{"compound": "rutile TiO2", "space_group": "P42/mnm", "system": "interstitial H next to interstitial H, charge 0, spin 1, about C1 symmetry, nucleus: Ti with 6 O at 1.99 to 2.04 Å, 5.46 Å from the atom with the most spin", "method": "r2SCAN on HSE06 geometries", "remark": "hardly checked against measurements for such a metal; much of the isotropic part may be the PAW potential's error; the orbital term is left out, and may be large; in a test radical the isotropic part was over 25% off the all-electron value", "⁴⁷Ti isotropic hyperfine coupling constant [MHz]": 4.30}
{"compound": "adsorbate-free Ru (0001) facet", "system": "O atom (in C4O4W; bonded to C; one of 2 alike) of the adsorbed product of the step W(CO)5* → W(CO)4* + CO* (earlier: W(CO)6 dissociates at its bond to CO), coverage 0.99 × 10¹⁴ cm⁻²", "method": "r2SCAN ΔSCF on r2SCAN+rVV10 geometries", "remark": "its lab check passed, but had no case like this; the product may have lower forms; a charge-transfer final state, so the main line may lie higher", "oxygen 1s electron binding energy below the Fermi level after calibration against a single experimental peak [eV]": 532.18}